Calculated properties

## AgNOF4 in P21/c, No. 14, compare: mixture
DFT-PBEsol results
Eg (PBEsol): 1.75 eV